* Si(100)-(2×1), with one H on each dimer atom, band of the bend of SiH bonded to three Si (8 modes per cell) at the reacting site after the step Si-H* + MoCl5 → Si-MoCl4* + HCl, 1.2 nm² cell: GGA-PBEsol (remark: the product may have lower forms) intensity-weighted mean harmonic frequency 586 cm^-1
* OH-terminated amorphous SiO2 (4.1 OH nm⁻²), band of the antisymmetric Si-O stretch of O bonded to two Si (mixed with the Si-O stretch of OH bonded to Si; the lower in wavenumber of 2 such; one mode per cell) at the reacting site after the step O-H* + O-SiMe2(NMe2)* → (O)2SiMe2* + HNMe2 (earlier: SiMe2(NMe2)2 binds at O-H and loses NMe2 as HNMe2), computational cell 1.5 nm² in area: GGA-PBEsol (remark: such values missed their lab check in r2SCAN+rVV10; one small patch, and a learned potential made the glass; the product may have lower forms) harmonic frequency ω 918 cm^-1
* bare Mo(110), band of the rock of NH2 bonded to two Mo (one mode per cell) at the reacting site after the step NH3 → NH2* + H* (NH3 dissociates at a bond to H), 1.1 nm² cell: r²SCAN+rVV10 (remark: such values missed their lab check in r2SCAN+rVV10; the product may have lower forms) harmonic frequency ω 631 cm^-1, harmonic band position after H → D exchange 473 cm^-1
* hydroxylated (001) face of monoclinic-phase HfO2 with bridge-bonded OH at an areal density of 7.6 nm⁻², band of the bend of OH bonded to two Hf (the 3rd highest in wavenumber of 3 such; 2 modes per cell) at the reacting site before the step O-H* + SiMe3(NMe2) → O-SiMe3* + HNMe2, computational cell 1.1 nm² in area: GGA-PBEsol (remark: such values missed their lab check in r2SCAN+rVV10; less sure, as it couples to atoms that were held) intensity-weighted mean harmonic frequency 694 cm^-1
* bare (0001)-oriented β-Si3N4 surface, band of the C-C stretch of CH3 bonded to C (mixed with the rock of CH3 bonded to C; N-C stretch of CH3 bonded to N; the higher in wavenumber of 2 such; one mode per cell) at the reacting site after the step Hf(NEtMe)4 → Hf(NEtMe)3* + NEtMe*, computational cell 1.5 nm² in area: r²SCAN+rVV10 (remark: such values missed their lab check in r2SCAN+rVV10; the product may have lower forms) harmonic frequency ω 998 cm^-1
* zinc(II) oxide (ZnO), complex formed by a copper-for-zinc substitution and interstitial hydrogen (Cu_Zn–H_i), charge 0, Cs symmetry, local vibrational mode: the highest of 4, mainly a stretch of O-H: HSE06 at r²SCAN's lattice harmonic frequency ω 3506 cm^-1
* beta-Ga2O3 [C2/m], interstitial O, charge 0, at a 3-fold site of O, C1 symmetry, local vibrational mode: the only one, mainly a stretch of O-O: PBEsol at r²SCAN's lattice (remark: its lab check passed, but had no case like this) harmonic frequency ω 994 cm^-1
* 4H-silicon carbide, complex formed by a magnesium-for-silicon substitution and interstitial hydrogen (Mg_Si–H_i), 4H polytype, charge 0, C1 but nearly Cs symmetry, local vibrational mode: the 2nd highest of 3, a bend or wag of H across its bond to C: HSE06 at r²SCAN's lattice harmonic frequency calculated in the 96-atom host supercell with one k-point 1238 cm^-1
* hydroxylated α-Al2O3(1-102) surface with 4.1 terminal and 4.1 bridging OH groups per nm², band of the bend of OH bonded to three Al (the lower in wavenumber of 2 such; 5 modes per cell), computational cell 1.2 nm² in area: rev-vdW-DF2 (remark: such values missed their lab check in r2SCAN+rVV10) intensity-weighted mean harmonic frequency 1087 cm^-1
* monoclinic zirconium dioxide, complex formed by a nitrogen-for-oxygen substitution and interstitial hydrogen (N_O–H_i), charge +2, at a 3-fold site of O, C1 symmetry, local vibrational mode: the 3rd highest of 3, mainly a stretch of O-N: HSE06 at r²SCAN's lattice (remark: its lab check passed, but had no case like this) harmonic frequency ω 955 cm^-1
* clean AlN(10-10), band of the N-H stretch of weakly hydrogen-bonded NH2 bonded to Al and N (one mode per cell) at the reacting site after the step N2H4(g) → N2H3* + H* (at two bonded surface atoms (bare Al and bare N)), computational cell 1.2 nm² in area: GGA-PBEsol (remark: the product may have lower forms) harmonic frequency ω 3012 cm^-1
* wurtzite GaN [P63mc], vacancy of Ga next to interstitial H, charge -1, C1 but nearly Cs symmetry, local vibrational mode: the 3rd highest of 4, a bend or wag of H across its bond to N: r²SCAN harmonic frequency ω 993 cm^-1, mode wavenumber in the harmonic approximation (one N 1.03 Å from the defect's H labelled as ¹⁵N rather than ¹⁴N) 990 cm^-1
* gaseous CoI3⁺, quartet, rearranged, cation of: cobalt triiodide: ωB97X-D3(BJ) mode 1 harmonic frequency (6 modes sorted low to high) 22 cm^-1, mode 2 harmonic frequency (6 modes sorted low to high) 28 cm^-1, mode 3 harmonic frequency (6 modes sorted low to high) 110 cm^-1, mode 4 harmonic frequency (6 modes sorted low to high) 112 cm^-1, mode 5 harmonic frequency (6 modes sorted low to high) 242 cm^-1, mode 6 harmonic frequency (6 modes sorted low to high) 348 cm^-1